Simulation summary

| Compound | Symmetry | Case | Method | Result | experiment |
|---|---|---|---|---|---|
| Li2CdSn | F-43m | - | hybrid DFT (HSE06) | min. optical phonon freq. at Γ (imag. as negative) 128.0 cm⁻¹ | - |
| ordered InP0.75Sb0.25 | Amm2, #38 | +1.5% biaxial strain in the (100) plane | PET-MAD-S 1.6 (machine-learned potential) | min. optical phonon freq. at Γ (imag. as negative) 41.13 cm⁻¹ | - |
| NaAlSbH | R3m | - | PET-MAD-S 1.6 (machine-learned potential) | min. optical phonon freq. at Γ (imag. as negative) 76.24 cm⁻¹ | - |
| YO2 | Immm, #71 | - | DFT (PBEsol) | min. optical phonon freq. at Γ (imag. as negative) 80.87 cm⁻¹ | - |
| rhombohedral perovskite KNbO3 | - | -1% biaxial strain in the (0001) plane | DFT (PBEsol) | min. optical phonon freq. at Γ (imag. as negative) 174.8 cm⁻¹; average electronic part of the relative permittivity 5.604; zero-frequency electronic refractive index (directional average) 2.367; birefringence (ne − no) -0.068 | unstrained KNbO3 (Amm2): electronic permittivity = 4.5 (single crystal, at 1060 nm, square of refractive index at 1.06 um), refractive index = 2.3; unstrained KNbO3 (orthorhombic, Amm2): size of the birefringence = 0.1323 (single crystal, at 1064 nm) |
| BiMoN3 | Pmc21, #26 | - | DFT (r2SCAN) | min. optical phonon freq. at Γ (imag. as negative) 39.91 cm⁻¹ | - |
| GaAl2N3 | P3m1, #156 | at 4.5 GPa | DFT (PBEsol) | min. optical phonon freq. at Γ (imag. as negative) 142.9 cm⁻¹; Tr(κL)/3 at 300 K 146.8 W/m-K; κ_lat ⊥ c at 300 K 176.4 W/m-K; lattice thermal conductivity κL along c at 300 K 87.39 W/m-K; isotropic average of the lattice thermal conductivity tensor at 300 K in the absence of isotopic disorder 155.4 W/m-K | - |
| Cs2Na3H5 | C2/m | - | DFT (r2SCAN) | min. optical phonon freq. at Γ (imag. as negative) 47.49 cm⁻¹; average electronic part of the relative permittivity 3.023; zero-frequency electronic refractive index (directional average) 1.739 | - |
| Ga2AlTe3 | C2/m, #12 | +2.4% uniaxial strain along [010] | PET-OMat-S+D3(BJ) (machine-learned potential) | min. optical phonon freq. at Γ (imag. as negative) 37.45 cm⁻¹ | - |
| MoTeS4 | P2/m | +3% biaxial strain in the (100) plane | r2SCAN+rVV10 | min. optical phonon freq. at Γ (imag. as negative) 77.03 cm⁻¹ | - |
| Al2Te3 | Cc, #9 | at 2 GPa | r2SCAN+D3(BJ) | min. optical phonon freq. at Γ (imag. as negative) 45.71 cm⁻¹; average electronic part of the relative permittivity 7.673; zero-frequency electronic refractive index (directional average) 2.770 | - |
| La2Ba2S3OCl2 | Pm | - | MACE-MPA-0 (machine-learned potential) | min. optical phonon freq. at Γ (imag. as negative) -97.08 cm⁻¹ | - |
| SrPtSn2Si | I4mm, #107 | - | PET-OMat-S (machine-learned potential) | min. optical phonon freq. at Γ (imag. as negative) 74.54 cm⁻¹ | - |
| Mg6Hf2ZrIn3 | C2/m | at 4 GPa | MACE-MPA-0 (machine-learned potential) | min. optical phonon freq. at Γ (imag. as negative) 72.75 cm⁻¹ | - |
| PbSi3CGe3 | Amm2 | - | DFT-LDA | min. optical phonon freq. at Γ (imag. as negative) 52.96 cm⁻¹ | - |
| Pd2B | P63/mmc, #194 | - | hybrid DFT (HSE06) | min. optical phonon freq. at Γ (imag. as negative) 41.36 cm⁻¹ | - |